diffusion of the Si vacancy along the (101) twin boundary in C54 TiSi2, axes ordered a < b < c; PBEsol (remark: not checked against measurements); energy change on moving the defect from bulk TiSi2 to the boundary (negative if energetically favourable) -1.40 eV
the gas-phase reaction Ir(EtCp)(C2H4)2 + NH3 → Ir(NH2)(C2H4)2 + EtCpH; transition-state theory on r2SCAN-D4//PBE0-D3(BJ) (remark: not checked against measurements; the saddle lies below the separated products; the barrier from the reactants' complex may be much higher); decadic logarithm of the rate per molecule (s⁻¹) at T = 200 °C with 100 Pa of the co-reactant -13.6; decadic logarithm of the rate per molecule (s⁻¹) at T = 300 °C with 100 Pa of the co-reactant -10.9; decadic logarithm of the rate per molecule (s⁻¹) at T = 400 °C with 100 Pa of the co-reactant -9.1
reaction HI* → H* + I* on Al-terminated θ-CuAl2(001) precovered with 10.9 F per nm², in-plane cell area 1.46 nm²; optB88-vdW//rev-vdW-DF2 (remark: not checked against measurements; the surface itself rearranges; the layer rearranges into a lower form than its reference; the layer has a lower arrangement that the search missed; the search may have missed a lower arrangement of the layer; may include a further rebuilding of the surface); ΔrE for separately adsorbed species -2.14 eV
the gas-phase dissociative ionization e⁻ + MoOClI → MoOCl⁺ + I + 2 e⁻; CCSD(T)//ωB97X-D3(BJ) (remark: not checked against measurements; some of this molecule's thresholds have a large triples correction); thermochemical onset at 0 K 11.37 eV